Calculated properties

[PBEsol, with HSE06's band energies] InGeO3 (P-31m): n-type weighted mobility μ_n(m_d*/m_0)^(3/2) = 35 cm²/Vs, electron mobility along [001] (tetragonal) or [0001] (trigonal or hexagonal) = 280 cm²/Vs
[DFT-r2SCAN] Ta2GaSb3 (P-4m2): formation enthalpy = -0.14 eV atom⁻¹
[DFT-HSE06] Zn3BeS4 (R3m): a-axis lattice thermal conductivity at 300 K (BTE, HSE06) = 17.42 W/m·K, bb component of the lattice thermal conductivity tensor at 300 K (BTE with HSE06 force constants) = 17.42 W/m·K, HSE06 lattice thermal conductivity κ_lat in the c direction at 300 K from the phonon Boltzmann equation = 15.87 W/m·K, κ-weighted median phonon MFP (HSE06, BTE, 300 K) = 129.8 nm, mean phonon thermal conductivity κ_ph at 300 K for isotopically pure material (Boltzmann transport, HSE06) = 18.08 W/m·K, fraction of the scattering of heat-carrying phonons arising from four-phonon (4ph) processes in an HSE06 Boltzmann transport calculation at 300 K = 10.1 %
[DFT-HSE06] BiSc3S6 (P2_1/m), temperature: 300: HSE06 lattice thermal conductivity κ_lat in the c direction at 300 K from the phonon Boltzmann equation = 1.42 W/m·K
[DFT-HSE06] AlSiCN (P3m1): a-axis lattice thermal conductivity at 300 K (BTE, HSE06) = 350.25 W/m·K, bb component of the lattice thermal conductivity tensor at 300 K (BTE with HSE06 force constants) = 350.25 W/m·K, HSE06 lattice thermal conductivity κ_lat in the c direction at 300 K from the phonon Boltzmann equation = 240.47 W/m·K, κ-weighted median phonon MFP (HSE06, BTE, 300 K) = 495.1 nm, mean phonon thermal conductivity κ_ph at 300 K for isotopically pure material (Boltzmann transport, HSE06) = 321.91 W/m·K, fraction of the scattering of heat-carrying phonons arising from four-phonon (4ph) processes in an HSE06 Boltzmann transport calculation at 300 K = 1.6 %
[DFT-r2SCAN] Sc12Co5Al (Immm): formation enthalpy = -0.21 eV atom⁻¹
[r2SCAN with spin-orbit coupling] Ag3Ta7O19 (P6_3/m): relative weight of the Rashba component in the r2SCAN conduction-band-edge spin texture = 0.00 %, valley splitting Δ_v of the valence band edge at the r²SCAN level = 0.000 meV
[DFT-HSE06] Mg5SeS4 (I4/mmm): computed direct gap E_g^dir = 3.68 eV
[DFT-HSE06] Cd4BeTe5 (I-4), temperature: 300: HSE06 lattice thermal conductivity κ_lat in the c direction at 300 K from the phonon Boltzmann equation = 3.95 W/m·K
[DFT-r2SCAN] BaSi7P10 (P1): r2SCAN high-frequency relative permittivity = 10.18
[DFT-r2SCAN] Zr2AlN MAX phase, (10-10) surface: WF = 3.65 eV
[DFT-HSE06] Sr3GeO (Pnma): computed VBM–CBM gap = 0.76 eV
[DFT-r2SCAN] Hf3InC2 MAX phase: crystallographic density D_x = 11.74 g/cm³, decomposition energy ΔE_d (compound minus competing phases) = -9 meV per atom, cohesive energy per atom = 7.05 eV atom⁻¹, DOS(E_F) = 0.23 per eV per atom
[DFT-HSE06] La3AlO6 (R-3): net magnetic moment μ = 0.00 Bohr magnetons per atom
[DFT-r2SCAN] Ba3P14 (P21/c): incompressibility = 23 GPa
[derived from AMSET without the carriers' screening of phonons (r2SCAN's bands fitted to HSE06's, with spin-orbit coupling), and from the phonons' Boltzmann equation (r2SCAN+U)] Ba4Cu2O7 (P2_1/c): p-type zT_max at 600 K with κ_lat extrapolated from 300 K = 0.047